{"formula": "amorphous InGaZnO4", "case": "O atom (bonded to 1 In, 1 Ga and 2 Zn; to 1 In, 1 Ga and 1 Zn without the defect; 2.89 Å from the defect) at an O vacancy with one H 2.1 Å away (charge -1; as H on metal; the missing O was bonded to 1 Ga and 2 Zn; the metals nearest to the vacant site are Zn at 1.4 Å, Ga at 1.6 Å, Zn at 2.8 Å, Zn at 3.4 Å and Zn at 3.6 Å)", "xc": "HSE06 on r2SCAN geometries", "remark": "such values missed their lab check; a learned potential made the glass; metals trap two of the electrons, and in HSE06 such forms are almost never as stable as charge +1", "NQCC C_Q for ¹⁷O [MHz]": 4.20}
{"formula": "C on the Si site at the (101) twin boundary in C54 TiSi₂", "case": "solute coverage of one atom per 0.80 nm², a < b < c setting", "xc": "DFT-r2SCAN", "remark": "not checked against measurements; the solute relaxes over 1 Å off that site", "segregation energy from its most stable form, off the lattice sites beside an empty Si site, in bulk TiSi2 (negative if bound) (most stable site) [eV]": -1.58}